compound; space group; functional; elastic shear modulus [GPa]; elastic modulus [GPa]; Poisson's ratio; volumetric mass density [g/cm³]; bulk modulus of elasticity [GPa]; AU
Ta2O9Se2; P21/c, #14; DFT (r2SCAN); 36.6; 92.4; 0.26; 5.85; 65.0; 0.44
Ti2MnAl3 intermetallic; P63/mmc, #194; DFT (r2SCAN); 95.9; 225; 0.17; 4.11; 114; 0.01
Ag2S2O7; P-1; DFT (r2SCAN); 10.3; 28.6; 0.39; 4.43; 38.6; 2.3
quadruple perovskite Ru4Cu3SrO12; -; DFT (r2SCAN); 102; 266; 0.31; 7.04; 234; 0.31